Calculated properties

* gaseous Zn(OAc), name: (acetato)zinc: binary-encounter-Bethe (BEB) theory on G0W0 levels//ωB97X-D3(BJ) (remark: not checked against measurements) electron-impact total ionization cross section (TICS) at 70 eV 10.5 Å², electron-impact total ionization cross section (TICS) at 100 eV 10.7 Å², electron-impact total ionization cross section (TICS) at 200 eV 9.36 Å², electron-impact total ionization cross section (TICS) at 500 eV 6.12 Å², electron-impact total ionization cross section (TICS) at 1000 eV 3.92 Å²
* gaseous Zn(NCO), name: (isocyanato)zinc: binary-encounter-Bethe (BEB) theory on G0W0 levels//ωB97X-D3(BJ) (remark: not checked against measurements) electron-impact total ionization cross section (TICS) at 70 eV 7.74 Å², electron-impact total ionization cross section (TICS) at 100 eV 7.89 Å², electron-impact total ionization cross section (TICS) at 200 eV 6.94 Å², electron-impact total ionization cross section (TICS) at 500 eV 4.59 Å², electron-impact total ionization cross section (TICS) at 1000 eV 2.96 Å²
* gaseous V(tBu)Cl3, name: (tert-butyl)trichlorovanadium: binary-encounter-Bethe (BEB) theory on Hartree-Fock orbitals with an ωB97M-V threshold (remark: not checked against measurements) electron-impact total ionization cross section (TICS) at 70 eV 21.7 Å², electron-impact total ionization cross section (TICS) at 100 eV 21.2 Å², electron-impact total ionization cross section (TICS) at 200 eV 16.9 Å², electron-impact total ionization cross section (TICS) at 500 eV 9.98 Å², electron-impact total ionization cross section (TICS) at 1000 eV 6.06 Å²
* gaseous GeN, name: germanium mononitride: binary-encounter-Bethe (BEB) theory on G0W0 levels//ωB97X-D3(BJ) (remark: not checked against measurements) electron-impact total ionization cross section (TICS) at 70 eV 5.69 Å², electron-impact total ionization cross section (TICS) at 100 eV 5.37 Å², electron-impact total ionization cross section (TICS) at 200 eV 4.09 Å², electron-impact total ionization cross section (TICS) at 500 eV 2.32 Å², electron-impact total ionization cross section (TICS) at 1000 eV 1.39 Å²
* gaseous P(vinyl), name: vinylphosphorus: binary-encounter-Bethe (BEB) theory on G0W0 levels//ωB97X-D3(BJ) (remark: not checked against measurements) electron-impact total ionization cross section (TICS) at 70 eV 9.06 Å², electron-impact total ionization cross section (TICS) at 100 eV 8.56 Å², electron-impact total ionization cross section (TICS) at 200 eV 6.50 Å², electron-impact total ionization cross section (TICS) at 500 eV 3.69 Å², electron-impact total ionization cross section (TICS) at 1000 eV 2.20 Å²